First-principles data

Compound; Space group; observed; Method; Result
Li2TlAsCl6; No. 148; -; MACE-MPA-0 (machine-learned potential); "C44 4.64 GPa; isotropic Poisson ratio (VRH) 0.297; longitudinal sound velocity v_l (polycrystalline) 3.023 km/s; transverse sound velocity v_t of the polycrystalline aggregate 1.624 km/s; Debye temperature Θ_D from the average sound velocity 177.7 K"
Ba2P; No. 225; -; DFT (PBEsol); "C44 6.48 GPa; polarization-averaged intraband plasma energy 2.723 eV; direction-averaged ρλ 24.59 10⁻¹⁶ Ω m²; isotropic Poisson ratio (VRH) 0.350; longitudinal sound velocity v_l (polycrystalline) 3.159 km/s; transverse sound velocity v_t of the polycrystalline aggregate 1.516 km/s"
ordered Ga0.5Al0.5Sb; No. 115; Ga0.5Al0.5Sb (alloy, F-43m): Knoop hardness = 335 kgf/mm² (polycrystal); PET-OMAD-S (machine-learned potential); "C44 36.45 GPa; isotropic Poisson ratio (VRH) 0.257; Vickers hardness predicted by an empirical model 4.203 GPa; longitudinal sound velocity v_l (polycrystalline) 4.169 km/s; transverse sound velocity v_t of the polycrystalline aggregate 2.384 km/s; Debye temperature Θ_D from the average sound velocity 257.2 K"
Fe2Zn2Ge; No. 164; -; PET-OMat-S (machine-learned potential); "C44 26.03 GPa; isotropic Poisson ratio (VRH) 0.349; longitudinal sound velocity v_l (polycrystalline) 4.623 km/s; transverse sound velocity v_t of the polycrystalline aggregate 2.228 km/s; Debye temperature Θ_D from the average sound velocity 303.6 K"
RhCu2Al4; No. 139; -; MACE-MPA-0 (machine-learned potential); "C44 81.87 GPa; isotropic Poisson ratio (VRH) 0.323; longitudinal sound velocity v_l (polycrystalline) 6.124 km/s; transverse sound velocity v_t of the polycrystalline aggregate 3.131 km/s; Debye temperature Θ_D from the average sound velocity 425.7 K"
AuIn4AlTe8; No. 111; -; PET-OMAD-S (machine-learned potential); "C44 19.51 GPa; isotropic Poisson ratio (VRH) 0.276; longitudinal sound velocity v_l (polycrystalline) 2.709 km/s; transverse sound velocity v_t of the polycrystalline aggregate 1.506 km/s; Debye temperature Θ_D from the average sound velocity 155.3 K"
ordered Sn0.25Ge0.125Si0.625; No. 156; -; GFN1-xTB (tight binding); "C44 22.25 GPa; isotropic Poisson ratio (VRH) 0.323; Vickers hardness predicted by an empirical model 4.104 GPa; longitudinal sound velocity v_l (polycrystalline) 5.238 km/s; transverse sound velocity v_t of the polycrystalline aggregate 2.681 km/s; Debye temperature Θ_D from the average sound velocity 306.9 K"
AuAlTe2; No. 122; -; MACE-MPA-0 (machine-learned potential); "C44 20.16 GPa; isotropic Poisson ratio (VRH) 0.357; longitudinal sound velocity v_l (polycrystalline) 3.239 km/s; transverse sound velocity v_t of the polycrystalline aggregate 1.527 km/s; Debye temperature Θ_D from the average sound velocity 162.7 K"
Pt2NiSi6; No. 164; -; SevenNet-l3i5 (machine-learned potential); "C44 10.11 GPa; isotropic Poisson ratio (VRH) 0.448; longitudinal sound velocity v_l (polycrystalline) 4.604 km/s; transverse sound velocity v_t of the polycrystalline aggregate 1.415 km/s; Debye temperature Θ_D from the average sound velocity 193.7 K"
Ca2Ru; No. 225; -; DFT (LDA); "C44 11.50 GPa; isotropic Poisson ratio (VRH) 0.321; longitudinal sound velocity v_l (polycrystalline) 4.220 km/s; transverse sound velocity v_t of the polycrystalline aggregate 2.168 km/s; Debye temperature Θ_D from the average sound velocity 248.2 K"
As4Se3; R-3m; -; vdW-DF3-opt1; "C44 41.01 GPa; isotropic Poisson ratio (VRH) 0.237"
La2RuPd; No. 123; -; PET-OMat-S (machine-learned potential); "C44 11.46 GPa; isotropic Poisson ratio (VRH) 0.392; longitudinal sound velocity v_l (polycrystalline) 3.466 km/s; transverse sound velocity v_t of the polycrystalline aggregate 1.461 km/s; Debye temperature Θ_D from the average sound velocity 171.1 K"
Sr2NiAuP2; No. 187; -; PET-OMat-S (machine-learned potential); "C44 33.58 GPa; isotropic Poisson ratio (VRH) 0.287; longitudinal sound velocity v_l (polycrystalline) 4.325 km/s; transverse sound velocity v_t of the polycrystalline aggregate 2.365 km/s; Debye temperature Θ_D from the average sound velocity 280.1 K"
Lu2In2S; No. 166; -; SevenNet-l3i5 (machine-learned potential); "C44 3.00 GPa; isotropic Poisson ratio (VRH) 0.404; longitudinal sound velocity v_l (polycrystalline) 2.720 km/s; transverse sound velocity v_t of the polycrystalline aggregate 1.092 km/s; Debye temperature Θ_D from the average sound velocity 127.1 K"
half-Heusler TiIrSb; -; -; AM05; "C44 75.07 GPa; isotropic Poisson ratio (VRH) 0.324; longitudinal sound velocity v_l (polycrystalline) 5.011 km/s; transverse sound velocity v_t of the polycrystalline aggregate 2.557 km/s; Debye temperature Θ_D from the average sound velocity 320.2 K"
NbRuZn2; P4/mmm; -; DFT (PBEsol); "C44 76.63 GPa; polarization-averaged intraband plasma energy 6.546 eV; intraband plasma frequency ω_p (E ∥ ab) 7.288 eV; c-axis Drude plasma frequency 4.726 eV; direction-averaged ρλ 7.288 10⁻¹⁶ Ω m²; in-plane ρλ product 6.089 10⁻¹⁶ Ω m²"